r²SCAN+rVV10 run on orthorhombic antiperovskite Ba₃SiO finished: Debye mean of the sound speeds = 2.40 km/s, highest sound speed in any direction = 3.89 km/s, lowest sound speed in any direction = 2.00 km/s, acoustic impedance of a polycrystal = 19.2 MRayl, least lattice thermal conductivity at 300 K by Cahill's model = 0.45 W/(m K)